DFT results

first transition state in the aqueous cleavage of the Si-C bond of Si(OH)3-CH3 (a cluster model of a low-k organosilicate) by acid hydrolysis with H3O⁺, no further explicit waters, etchant at 1 mol/L, direct path with no adduct; at this point: H transfer by ωB97M-V/SMD//B3LYP-D4 -> Si-C Wiberg bond order (bond to the leaving group) 0.49, intrinsic atomic orbital charge on the central Si 1.94 e, intrinsic atomic orbital charge on the leaving C -0.94 e
intermediate in the aqueous cleavage of the Si-C bond of Si(OH)2F-CH3 (a cluster model of a low-k organosilicate) by water (helped by ethylenediamine), 3 further explicit waters, etchant at 1 mol/L, associative path; at this point: adduct by ωB97M-V/SMD//B3LYP-D4 -> Si-C Wiberg bond order (bond to the leaving group) 0.76, intrinsic atomic orbital charge on the central Si 1.80 e, intrinsic atomic orbital charge on the leaving C -0.92 e
second transition state in the aqueous cleavage of the Si-C bond of Si(OH)3-C2H5 (a cluster model of a low-k film, as made or after a plasma) by HF2⁻, 3 further explicit waters, etchant at 1 mol/L, associative path; at this point: Si-C breaks and H transfer by ωB97M-V/SMD//B3LYP-D4 -> Si-C Wiberg bond order (bond to the leaving group) 0.43, intrinsic atomic orbital charge on the central Si 1.86 e, intrinsic atomic orbital charge on the leaving C -0.71 e